Simulation summary

Within r2SCAN meta-GGA, Au4SrAs2 (#166) is found to have an enthalpy of formation of -0.35 eV per atom. KBaSb (#216) was studied in AM05, where its average ε_∞ equals 6.142, its orientationally averaged refractive index in the long-wavelength limit equals 2.478 and its signed birefringence (n_ε − n_ω) equals 0.000. Within HSE06 hybrid DFT, BaAl2Se2Te2 (Cccm) (+2% uniaxial strain along [100], other dimensions held) is found to have a calculated energy gap of 2.88 eV. ScTiZn (#129) was studied in HSE06 hybrid DFT, where its density of states within about 0.2 eV of the Fermi energy equals 0.367 states/eV per atom. Ba3BeN2Se (#123) was studied in MACE-MPA-0 (machine-learned potential), where its volume equals 26.1 Å3/atom. Within r2SCAN+D3(BJ)-ATM, MgHg3SeTe3 (R3m) (-1.6% biaxial strain in the (0001) plane) is found to have a calculated energy gap of 0.00 eV. BaGeP2 (#122) was studied in DFT-LDA (remark: doubtful: the gap is so narrow that the bands may be inverted), where its directionally averaged hole effective mass (harmonic mean) equals 0.319 m_e. Within HSE06 hybrid DFT, ordered ZnSe0.2Te0.8 (#166) is found to have a calculated energy gap of 0.00 eV.